First-principles data

We ran r2SCAN on LuYO3 (lutetium yttrium oxide) in R-3, No. 148 and found that its volume is 14.1 Å³ per atom. When VTe in P4/nmm is calculated with r2SCAN+rVV10, the shear modulus is 18 GPa and the Young's modulus is 43 GPa.